Calculated properties

| crystal | system | theory | remark | Ga 2p core-level shift (CLS) from the mean Ga binding energy in the pristine film [eV] |
|---|---|---|---|---|
| amorphous Ga-Zn oxide (Ga:Zn = 1:1) | Ga atom (neighbours O at 1.88, 1.91, 1.93, 2.01 and 2.02 Å; nearest metal Ga at 3.13 Å), defect-free, quenched sample 2 | r2SCAN ΔSCF | not checked against measurements; a learned potential made the glass | -0.12 |